Calculated properties

[HSE06] MgNiO2 in P3m1, trigonal: net magnetic moment μ = 0.5 Bohr magnetons per atom
[PET-OMat-S (machine-learned potential)] WTi3Si2Ge2 in Pm, monoclinic, -1.2% biaxial strain in the (001) plane: average volume per atom = 15 A^3/atom
[r2SCAN] TiTaW2N4 in P2/m, monoclinic, at 2.5 GPa: DOS within ~0.2 eV of EF = 0.509 states/eV per atom
[MACE-MPA-0 (machine-learned potential)] Na3LiAl4O8 in C2, monoclinic: bulk modulus = 78 GPa
[PET-OMAD-S (machine-learned potential)] LuPO4 in I4_1/amd, tetragonal, on the lattice of LaPO4 (remark: without LO-TO splitting): maximum zone-center phonon frequency (no LO-TO splitting) = 917 cm⁻¹
[LDA] MoSeTe in P-3m1, trigonal, +3% biaxial strain in the (0001) plane: average volume per atom = 23 A^3/atom
[BLYP] ThPb in Pm-3m: enthalpy of formation = -0.1 eV atom⁻¹
[rev-vdW-DF2] Zn3SeTe2 in I-4m2: calculated energy band gap = 1.0 eV
[PBEsol] ZrTaSi2 in Pmc2_1, orthorhombic: average volume per atom = 16 A^3/atom
[PBE+D3(BJ)] ScTe2Bi3Se in R3m: enthalpy of formation = -0.3 eV atom⁻¹
[PBE] SnS2 in I-42d, tetragonal: lattice parameter a = 6.139 Å, unit-cell parameter c = 9.852 Å, crystallographic density Dx = 3.271 g/cm3, mean nearest-neighbour distance = 2.434 Å, distance from sulfur to the closest atom in its first coordination shell = 2.434 Å, first-shell S bond distance (max.) = 2.434 Å; vs measured: SnS2 (P-3m1): density 4.5 g/cm³ (288 to 298 K)
[HSE06] Hg2PbS2Se in I-4m2, tetragonal: calculated energy band gap = 1.1 eV
[rSCAN] Sc2SnHfO6 in R-3, at 3 GPa: effective mass of electrons = 0.97 m0
[LDA] TiCrRu2N4 in P3m1, trigonal, at 2.5 GPa: DOS within ~0.2 eV of EF = 0.654 states/eV per atom
[PET-OMAD-S+D3(BJ) (machine-learned potential)] In2SeS in P-6m2: average volume per atom = 26 A^3/atom
[PBE] Sr2CdGeO5 in Pmm2, orthorhombic: DOS within ~0.2 eV of EF = 0.143 states/eV per atom